Relaxed structures from a DFT study of an NbOI2-type monolayer of TaOFCl (Cl and F on alternate bridges, with the metals paired across Cl)

They can include metastable forms, forms that only their symmetry keeps from distorting, and reference structures, such as a clean host or a free molecule. Many lattices were held, and may come from another functional.

A free-standing sheet (2 Cl, 2 F, 2 O and 2 Ta atoms), relaxed in r2SCAN+rVV10:
8
Lattice="3.8265 0 0 0 6.1835 0 0 0 18" pbc="T T F"
Cl 0.049 0 7.045
F 0.049 3.092 7.71
Ta 0.049 1.435 9
O 1.963 1.554 9
O 1.963 4.629 9
Ta 0.049 4.748 9
F 0.049 3.092 10.29
Cl 0.049 0 10.955

A free-standing sheet (2 Cl, 2 F, 2 O and 2 Ta atoms), relaxed in r2SCAN+rVV10 with the lattice free:
8
Lattice="3.8266 0.0003 0 -0.0006 6.1835 0 0 0 18" pbc="T T F"
Cl 0.049 0 7.045
F 0.049 3.092 7.71
Ta 0.049 1.435 9
O 1.963 1.554 9
O 1.962 4.63 9
Ta 0.049 4.748 9
F 0.049 3.092 10.29
Cl 0.049 0 10.955

A free-standing sheet (2 Cl, 2 F, 2 O and 2 Ta atoms), relaxed in r2SCAN+rVV10 with the lattice free:
8
Lattice="3.8293 0 0 0 6.138 0 0 0 18" pbc="T T F"
Cl 0.05 3.069 7.196
F 0.049 0 7.403
Ta 0.049 1.349 9
O 1.964 1.418 9
O 1.964 4.72 9
Ta 0.049 4.789 9
F 0.049 0 10.597
Cl 0.05 3.069 10.804

A free-standing sheet (2 Cl, 2 F, 2 O and 2 Ta atoms), relaxed in r2SCAN:
8
Lattice="3.8317 0 0 0 6.2081 0 0 0 18" pbc="T T F"
Cl 0.05 0 7.046
F 0.05 3.104 7.715
Ta 0.05 1.44 9
O 1.966 1.554 9
O 1.965 4.654 9
Ta 0.049 4.768 9
F 0.05 3.104 10.285
Cl 0.05 0 10.954

A free-standing sheet (2 Cl, 2 F, 2 O and 2 Ta atoms), relaxed in r2SCAN with the lattice free:
8
Lattice="3.8316 0.0003 0 -0.0003 6.2082 0 0 0 18" pbc="T T F"
Cl 0.05 0 7.046
F 0.049 3.104 7.716
Ta 0.049 1.44 9
O 1.965 1.554 9
O 1.965 4.655 9
Ta 0.049 4.768 9
F 0.049 3.104 10.284
Cl 0.05 0 10.954

A free-standing sheet (2 Cl, 2 F, 2 O and 2 Ta atoms), relaxed in r2SCAN with the lattice free:
8
Lattice="3.8337 0 0 0 6.1791 0 0 0 18" pbc="T T F"
Cl 0.05 3.09 7.208
F 0.049 0 7.403
Ta 0.049 1.35 9
O 1.966 1.419 9
Ta 0.049 4.829 9
O 1.966 4.76 9
F 0.049 0 10.597
Cl 0.05 3.09 10.792

A free-standing sheet (2 Cl, 2 F, 2 O and 2 Ta atoms), relaxed in PBEsol:
8
Lattice="3.8347 0 0 0 6.1998 0 0 0 18" pbc="T T F"
Cl 0.05 0 7.068
F 0.05 3.1 7.711
Ta 0.05 1.444 9
O 1.967 1.551 9
O 1.967 4.649 9
Ta 0.049 4.756 9
F 0.05 3.1 10.289
Cl 0.05 0 10.932

A free-standing sheet (2 Cl, 2 F, 2 O and 2 Ta atoms), relaxed in PBEsol with the lattice free:
8
Lattice="3.8348 0.0003 0 -0.0006 6.1995 0 0 0 18" pbc="T T F"
Cl 0.05 0 7.068
F 0.049 3.1 7.711
Ta 0.049 1.443 9
O 1.967 1.551 9
O 1.967 4.649 9
Ta 0.049 4.756 9
F 0.049 3.1 10.289
Cl 0.05 0 10.932

A free-standing sheet (2 Cl, 2 F, 2 O and 2 Ta atoms), relaxed in PBEsol with the lattice free:
8
Lattice="3.8348 0 0 0 6.1995 0 0 0 18" pbc="T T F"
Cl 0.05 3.1 7.068
F 0.049 0 7.711
O 1.967 1.549 9
Ta 0.05 1.656 9
Ta 0.05 4.543 9
O 1.967 4.651 9
F 0.049 0 10.289
Cl 0.05 3.1 10.932

A free-standing sheet (2 Cl, 2 F, 2 O and 2 Ta atoms), relaxed in LDA:
8
Lattice="3.8143 0 0 0 6.1539 0 0 0 18" pbc="T T F"
Cl 0.049 0 7.083
F 0.049 3.077 7.721
Ta 0.049 1.437 9
O 1.956 1.556 9
O 1.956 4.598 9
Ta 0.049 4.717 9
F 0.049 3.077 10.279
Cl 0.049 0 10.917

A free-standing sheet (2 Cl, 2 F, 2 O and 2 Ta atoms), relaxed in LDA with the lattice free:
8
Lattice="3.8143 0.0003 0 -0.0007 6.1537 0 0 0 18" pbc="T T F"
Cl 0.049 0 7.083
F 0.049 3.077 7.721
Ta 0.049 1.437 9
O 1.956 1.556 9
O 1.956 4.598 9
Ta 0.049 4.717 9
F 0.049 3.077 10.279
Cl 0.049 0 10.917

A free-standing sheet (2 Cl, 2 F, 2 O and 2 Ta atoms), relaxed in LDA with the lattice free:
8
Lattice="3.8144 0 0 0 6.1539 0 0 0 18" pbc="T T F"
Cl 0.049 3.077 7.083
F 0.049 0 7.721
O 1.956 1.521 9
Ta 0.049 1.64 9
Ta 0.049 4.514 9
O 1.956 4.633 9
F 0.049 0 10.279
Cl 0.049 3.077 10.917

A free-standing sheet (4 Cl, 4 F, 4 O and 4 Ta atoms), loosely relaxed in r2SCAN+rVV10:
16
Lattice="7.653 0 0 0 6.1835 0 0 0 18" pbc="T T F"
Cl 0.078 6.004 7.046
Cl 3.945 6.004 7.046
F 0.083 2.913 7.713
F 3.939 2.912 7.713
Ta 0.1 1.257 9.001
Ta 3.927 1.257 9.001
O 2.012 1.374 8.98
O 5.838 1.374 9.021
O 2.01 4.45 8.98
O 5.837 4.45 9.021
Ta 0.094 4.57 9.001
Ta 3.92 4.57 9.001
F 0.112 2.912 10.289
F 3.909 2.912 10.289
Cl 0.119 6.005 10.955
Cl 3.904 6.004 10.956
